Computed values

Within ωB97M-V//ωB97X-D3(BJ), gaseous InMe(vinyl) (name: methyl(vinyl)indium) (remark: not checked against measurements) is found to have a vertical ionization energy of 6.95 eV, an ionization energy (adiabatic) of 5.89 eV, a vertical electron affinity (VEA) of 0.91 eV, an adiabatic electron affinity EA_ad of 1.40 eV and an anion vertical electron detachment energy (VEDE) of 1.68 eV.